According to spin-polarized r2SCAN+rVV10 on geometries relaxed without spin, a shorted capacitor of wurtzite Al0.67Sc0.33N (0001) on Pt(111) and under Hf-ended HfN(111) (8 cation planes thick, ordered alloy with zigzag chains of the rarer cation, fcc Pt and rock-salt HfN strained to fit the film, abrupt single-domain model) (remark: not checked against measurements) has an areal energy difference ΔE/A (polarised up minus polarised down) of 2.18 J/m2. At the PBEsol with a finer k-mesh on r2SCAN+rVV10 geometries level, a short-circuited NiAl/PbTiO<sub>3</sub>/NiAl (001) heterostructure with Ni-terminated NiAl and with PbTiO<sub>3</sub> in the tetragonal P4mm phase (16 cation planes, lower termination TiO<sub>2</sub>, upper termination PbO, CsCl-structured NiAl electrodes epitaxially strained to the film, no intermixing, single domain) (remark: not checked against measurements) shows an areal energy difference ΔE/A (polarised up minus polarised down) of -0.54 J/m2. According to spin-polarized r2SCAN+rVV10 on geometries relaxed without spin, a short-circuited metal-ferroelectric-metal capacitor with (001)-oriented Pca21 Hf<sub>0.5</sub>Zr<sub>0.5</sub>O<sub>2</sub> and RuAl(110) electrodes (8 cation planes thick, ordered alloy, CsCl-type RuAl strained to fit the film, abrupt single-domain model, polarization counted from cubic fluorite, with 1/2 O added and 1/2 H added for each outermost cation at its top interface) (remark: not checked against measurements) has an areal energy difference ΔE/A (polarised up minus polarised down) of -0.19 J/m2.